Calculated properties

Crystal & System & Theory & Remark & Thermochemical threshold at 0 K [eV] \\
\hline
formation of the CrCl3⁺/O⁻ ion pair in electron collisions with free CrOCl3 molecules & - & B2GP-PLYP-D3(BJ)//ωB97X-D3(BJ) & not checked against measurements; spin-contaminated & 12.30 \\
the gas-phase ion-pair formation e⁻ + MoF5(NHMe) → MoF5⁻ + NHMe⁺ (rearranged) + e⁻ & - & r2SCAN-D4//ωB97X-D3(BJ) & not checked against measurements & 5.71 \\
the gas-phase dissociative electron attachment e⁻ + Zr(OMe)4(OH2) → Zr(OMe)4⁻ + H2O & - & r2SCAN-D4//ωB97X-D3(BJ) & not checked against measurements & 0.77 \\
the gas-phase ion-pair formation e⁻ + Ru(CO)3(N2) → Ru(CO)2(N2)⁻ + CO⁺ + e⁻ & - & PBE0-D3(BJ)//ωB97X-D3(BJ) & not checked against measurements & 14.20 \\
formation of the MoF(NH2)⁺/F⁻ ion pair in electron collisions with free MoF2(NH2) molecules & - & CCSD(T)//ωB97X-D3(BJ) & not checked against measurements & 9.87 \\
gas-phase dissociative electron attachment e⁻ + InBr3(PMe3) → InBr3⁻ + PMe3 & - & ωB97M-V//ωB97X-D3(BJ) & not checked against measurements & -1.00 \\
the gas-phase ion-pair formation e⁻ + CoBr(CO)3 → Co(CO)3⁺ + Br⁻ + e⁻ & - & ωB97M-V//ωB97X-D3(BJ) & not checked against measurements; a ground state's spin is unsure & 6.67 \\
the gas-phase ion-pair formation e⁻ + HfBr → Hf⁺ + Br⁻ + e⁻ & - & PBE0-D3(BJ)//ωB97X-D3(BJ) & not checked against measurements; includes a large, rough spin-orbit shift; an atom's spin-orbit lowering may be too small & 7.65 \\
the gas-phase dissociative electron attachment e⁻ + SOF → SF + O⁻ & - & r2SCAN-D4//ωB97X-D3(BJ) & not checked against measurements & 4.12 \\
gas-phase dissociative electron attachment e⁻ + GaCl2(OiPr) → GaCl(OiPr)⁻ + Cl & - & PBE0-D3(BJ)//ωB97X-D3(BJ) & not checked against measurements & 1.53 \\
the gas-phase ion-pair formation e⁻ + MeCpH → C5H5⁺ (SMILES [C]1=CC=CC1) + CH3⁻ + e⁻ & parent molecule: 1-methylcyclopentadiene & CCSD(T)//ωB97X-D3(BJ) & not checked against measurements; a ground state's spin is unsure & 12.82 \\
gas-phase dissociative electron attachment e⁻ + TiCp(NH2)3 → TiCp(NH2)2⁻ + NH2 & - & r2SCAN-D4//ωB97X-D3(BJ) & not checked against measurements & 3.24 \\
dissociative electron attachment to gas-phase SnCl2(OH)2 producing SnCl2(OH)⁻ and OH & - & CCSD(T)//ωB97X-D3(BJ) & not checked against measurements & -0.09 \\
gas-phase dissociative ionization e⁻ + EtOH → CH2CH2OH + H⁺ + 2 e⁻ & parent molecule: ethanol & r2SCAN-D4//ωB97X-D3(BJ) & - & 17.69 \\
gas-phase dissociative ionization e⁻ + Bi(OtBu) → Bi + OtBu⁺ (rearranged) + 2 e⁻ & - & B2GP-PLYP-D3(BJ)//ωB97X-D3(BJ) & not checked against measurements & 8.21 \\
gas-phase DEA pathway from GeH2(SiH3) to the fragment anion SiH3⁻ and its neutral counterpart GeH2 & - & B2GP-PLYP-D3(BJ)//ωB97X-D3(BJ) & not checked against measurements & 0.87 \\
electron-attachment-induced cleavage of vapor-phase MoHF into neutral MoH and the atomic fluorine anion & - & ωB97M-V//ωB97X-D3(BJ) & not checked against measurements & 1.76 \\
the gas-phase dissociative electron attachment e⁻ + SnCl2(NH2)2 → SnCl(NH2)2⁻ + Cl & - & PBE0-D3(BJ)//ωB97X-D3(BJ) & not checked against measurements & 1.07 \\
gas-phase dissociative ionization e⁻ + SeH(OEt) → Se(OEt)⁺ + H + 2 e⁻ & - & CCSD(T)//ωB97X-D3(BJ) & not checked against measurements & 11.55 \\
the gas-phase dissociative ionization e⁻ + Ag(PH3) → Ag⁺ + PH3 + 2 e⁻ & - & PBE0-D3(BJ)//ωB97X-D3(BJ) & not checked against measurements & 7.85 \\
formation of the GeH⁺/Br⁻ ion pair in electron collisions with free GeHBr molecules & - & PBE0-D3(BJ)//ωB97X-D3(BJ) & not checked against measurements & 8.08 \\
electron-attachment-induced cleavage of vapor-phase InBr2 into neutral InBr and the atomic bromine anion & - & CCSD(T)//ωB97X-D3(BJ) & not checked against measurements & -1.91 \\
gas-phase dissociative electron attachment e⁻ + ScHEt2 → ScEt2 + H⁻ & - & PBE0-D3(BJ)//ωB97X-D3(BJ) & not checked against measurements & 2.50 \\
gas-phase dissociative ionization e⁻ + ZrF4(OMe2) → ZrF3(OMe2) + F⁺ + 2 e⁻ & - & B2GP-PLYP-D3(BJ)//ωB97X-D3(BJ) & not checked against measurements & 24.15 \\
gas-phase dissociative electron attachment e⁻ + Ru(acac)(cod) → Ru(cod) + acac⁻ & acac: acetylacetonato, cod: 1,5-cyclooctadiene & r2SCAN-D4//ωB97X-D3(BJ) & not checked against measurements & 1.61 \\
the gas-phase ion-pair formation e⁻ + InMe2(CH2Ph) → InMe(CH2Ph)⁺ + CH3⁻ + e⁻ & - & PBE0-D3(BJ)//ωB97X-D3(BJ) & not checked against measurements & 8.36 \\
the gas-phase dissociative electron attachment e⁻ + AlMe(O2CH) → Al(O2CH) + CH3⁻ & - & B2GP-PLYP-D3(BJ)//ωB97X-D3(BJ) & not checked against measurements & 1.88 \\
gas-phase dissociative electron attachment e⁻ + TeMeCl → TeCl⁻ + CH3 & - & CCSD(T)//ωB97X-D3(BJ) & not checked against measurements & -0.11 \\
MoF⁻ + H dissociation channel of electron attachment to an isolated MoHF molecule & - & CCSD(T)//ωB97X-D3(BJ) & not checked against measurements; a ground state's spin is unsure & 1.62 \\
gas-phase dissociative ionization e⁻ + ZnMe(hfac) → Zn(hfac) + CH3⁺ + 2 e⁻ & hfac: hexafluoroacetylacetonato & B2GP-PLYP-D3(BJ)//ωB97X-D3(BJ) & not checked against measurements & 12.86 \\
the gas-phase dissociative electron attachment e⁻ + MoO2F → MoO2⁻ + F & - & PBE0-D3(BJ)//ωB97X-D3(BJ) & not checked against measurements & 3.69 \\
the gas-phase dissociative electron attachment e⁻ + SeMeBr → SeBr⁻ + CH3 & - & r2SCAN-D4//ωB97X-D3(BJ) & not checked against measurements & 0.01 \\